Simulation summary

Within RPBE on r2SCAN geometries, indium impurity atoms dissolved in ZrC (space group Fm-3m, cubic) (element-rich limits at μ_i = μ_i(pure element) or where a vacancy formation energy reaches zero, other compounds neglected) (remark: the same calculation in r2SCAN missed its lab check; this route is in doubt) is found to have an equilibrium activation energy of diffusion by Zr vacancies, from its most stable site (Zr-rich) of 9.02 eV and an equilibrium activation energy of diffusion by Zr vacancies, from its most stable site (C-rich) of 7.90 eV.